Calculated properties

HfSe3 (P21/m), sheet, 1 layer by HSE06+D3 → ionization potential 5.80 eV
(100)-oriented BaO4 surface (C2/c, No. 15), slab thickness = 4.9 Å by r²SCAN → ionization potential 4.49 eV
HfZr2TiS8, ultrathin sheet by r2SCAN+D3(BJ) → ionization potential 6.62 eV
Cs2GeCl5Br (I4mm), (100) surface, 7.3 Å film by HISS → ionization potential 8.06 eV
KLiTlSb (R3m), (11-20) surface, 9.4 Å film by DFT-LDA → ionization potential 3.62 eV
indium(III) arsenate (InAsO4) (I41/amd, No. 141), (110) surface, slab thickness = 9.7 Å by r²SCAN → ionization potential 8.25 eV
(11-20)-oriented Sr2Zn2GeSn surface (P-6m2, No. 187), slab thickness = 4.5 Å by DFT-LDA → ionization potential 3.43 eV
(010)-oriented SrLaCuSe3 surface (P21/m, No. 11), slab thickness = 6.2 Å by GGA-PBEsol → ionization potential 4.21 eV
(11-20)-oriented Y2SSeH2 surface (P-3m1, No. 164), slab thickness = 9.4 Å by HSE → ionization potential 5.42 eV
ZnPSeS2 (C2/m, No. 12), ultrathin sheet, 1-layer slab by r2SCAN+D4 → ionization potential 6.10 eV
(010)-oriented InAl2N3 surface (Cc, No. 9), slab thickness = 4.9 Å by SG4 → ionization potential 4.60 eV
(001)-oriented In2S2Se surface (C2/c, No. 15), slab thickness = 8.9 Å by DFT-LDA → ionization potential 6.40 eV